Simulation summary

BaCoV$_{2}$O$_{8}$ (P$\bar{3}$)
functional: r2SCAN+U
net magnetization: 0.1 Bohr magnetons per atom

Y2InTe4 (Fd-3m)
functional: r2SCAN+rVV10
cell volume per atom: 36 Å³ per atom

Rb3Ca(AsO4)2 (C2/m)
functional: r²SCAN
average net Bader charge per Rb atom: 0.87 e
average net Bader charge per Ca atom: 1.66 e
average net Bader charge per As atom: 2.78 e
average net Bader charge per O atom: -1.23 e

Sc4PdPt5 (C2/m)
functional: r²SCAN
real part of the dielectric function at 633 nm: 2.0
imaginary part of the dielectric function at 633 nm: 20

SrZrF$_{6}$ (R$\bar{3}$m)
functional: r2SCAN shifted to the HSE06 gap
zero-frequency electronic refractive index: 1.52
high-frequency dielectric constant ε$_{∞}$: 2.31
n at 589 nm: 1.53
birefringence in the long-wavelength limit: 0.029
optical anisotropy Δn (589 nm): 0.030
Abbe number: 84

Gd2Fe3Si5 (P4/mnc), 155Gd Mössbauer spectrum
functional: r²SCAN
Gd isomer shift relative to the SmPd$_{3}$ source: 0.50 mm/s
e²qQ for Gd: 3.59 mm/s
zz component of the Gd electric-field-gradient tensor in its principal axis system: 8.17 ×10²¹ V/m²

Ba3Tc2O7 (I4/mmm)
functional: r²SCAN
separation of the two highest valence bands in the VBM spin channel: 0.00 eV

MnSeO$_{4}$·5H$_{2}$O (P$\bar{1}$)
functional: r2SCAN+U+rVV10
K$_{0}$: 35 GPa

K$_{4}$RhIr$_{3}$S$_{8}$ (R$\bar{3}$m)
functional: HSE06
computed band-gap energy: 2.0 eV

ScCu2Ga (P63/mmc)
functional: r²SCAN
ω$_{p}$: 4.60 eV
RMS Fermi velocity: 4.71 ×10⁵ m/s
λ × ρ$_{0}$: 12.2 ×10⁻¹⁶ Ω m²
smallest principal plasma frequency: 3.56 eV
largest principal plasma frequency: 5.04 eV
ρλ product along the best axis: 10.8 ×10⁻¹⁶ Ω m²

Co$_{5}$RhAl$_{6}$ (Cmmm)
functional: r²SCAN
K$_{0}$: 177 GPa

Y2PdCu3Ge4 (P-4m2)
functional: r²SCAN
formation energy per atom: -0.6 eV/atom

Sc$_{2}$PtSi$_{2}$ (Immm)
functional: r²SCAN
spectral width of the indefinite-permittivity range: 0.00 eV
mean imaginary part of the interband dielectric function from 800 to 2500 nm: 25

Hg$_{2}$PuF$_{8}$ (I$\bar{4}$)
functional: r2SCAN+U
formation energy per atom: -2.6 eV/atom

Ag$_{2}$SeS (Cm)
functional: HSE06
computed band-gap energy: 0.0 eV

CsTlSbF$_{5}$ (Cmcm)
functional: r²SCAN
zz component of the Cs electric-field-gradient tensor in its principal axis system: -3.26 ×10²¹ V/m²
asymmetry parameter of the electric field gradient at Cs: 0.67
absolute value of the nuclear quadrupole coupling constant of cesium: 0.270 MHz
max. NQR freq. (Cs): 0.055 MHz
zz component of the Tl electric-field-gradient tensor in its principal axis system: 1.69 ×10²¹ V/m²
asymmetry parameter of the electric field gradient at Tl: 0.11